{"formula": "ScVO4", "sg": "P2/c", "xc": "r2SCAN meta-GGA", "electron density-of-states effective mass [mₑ]": 6.6, "effective DOS Nc (T = 300 K) [per cm³]": 4.3e+20, "energy distance from the lowest conduction band to the next [eV]": 0.21, "hole effective mass [mₑ]": 1.7, "mh* (DOS) [mₑ]": 2.6, "effective density of states for holes at room temperature [per cm³]": 1e+20}
{"formula": "PoF4", "sg": "I41/amd", "xc": "r2SCAN meta-GGA", "electron density-of-states effective mass [mₑ]": 3.5, "effective DOS Nc (T = 300 K) [per cm³]": 1.7e+20, "energy distance from the lowest conduction band to the next [eV]": 1.08, "hole effective mass [mₑ]": 3.0, "mh* (DOS) [mₑ]": 7.2, "effective density of states for holes at room temperature [per cm³]": 4.9e+20}
{"formula": "Ga4As3P", "sg": "P-43m", "xc": "r2SCAN meta-GGA", "electron density-of-states effective mass [mₑ]": 0.075, "effective DOS Nc (T = 300 K) [per cm³]": 5.2e+17, "energy distance from the lowest conduction band to the next [eV]": 0.29, "hole effective mass [mₑ]": 0.38, "mh* (DOS) [mₑ]": 1.3, "effective density of states for holes at room temperature [per cm³]": 3.6e+19}
{"formula": "alpha-PtO2", "sg": "P63mc", "xc": "r2SCAN+rVV10", "electron density-of-states effective mass [mₑ]": 3.4, "effective DOS Nc (T = 300 K) [per cm³]": 1.6e+20, "energy distance from the lowest conduction band to the next [eV]": 0.56, "hole effective mass [mₑ]": 4.1, "mh* (DOS) [mₑ]": 9.0, "effective density of states for holes at room temperature [per cm³]": 6.7e+20}
{"formula": "K3HgF6", "sg": "P21/c", "xc": "r2SCAN meta-GGA", "electron density-of-states effective mass [mₑ]": 7.4, "effective DOS Nc (T = 300 K) [per cm³]": 5e+20, "energy of the next same-spin conduction band above the lowest conduction band [eV]": 0.00, "E_CBM(opposite spin) − E_CBM [eV]": 3.94, "hole effective mass [mₑ]": 7.8, "mh* (DOS) [mₑ]": 8.9}
{"formula": "Y2Mo2O7", "sg": "I41/a", "xc": "r2SCAN+U", "electron density-of-states effective mass [mₑ]": 1.1, "effective DOS Nc (T = 300 K) [per cm³]": 3.1e+19, "energy of the next same-spin conduction band above the lowest conduction band [eV]": 0.40, "E_CBM(opposite spin) − E_CBM [eV]": 1.27, "hole effective mass [mₑ]": 1.9, "mh* (DOS) [mₑ]": 3.7}
{"formula": "CsNiVBr6", "sg": "C2", "xc": "r2SCAN+U+rVV10", "electron density-of-states effective mass [mₑ]": 3.8, "effective DOS Nc (T = 300 K) [per cm³]": 1.9e+20, "energy of the next same-spin conduction band above the lowest conduction band [eV]": 1.17, "E_CBM(opposite spin) − E_CBM [eV]": 1.26, "hole effective mass [mₑ]": 17, "mh* (DOS) [mₑ]": 9.4}
{"formula": "SrCeInBr6", "sg": "P-31c", "xc": "r2SCAN+U", "electron density-of-states effective mass [mₑ]": 30, "effective DOS Nc (T = 300 K) [per cm³]": 4.2e+21, "energy of the next same-spin conduction band above the lowest conduction band [eV]": 0.00, "E_CBM(opposite spin) − E_CBM [eV]": 0.85, "mh* (DOS) [mₑ]": 18, "effective density of states for holes at room temperature [per cm³]": 1.9e+21}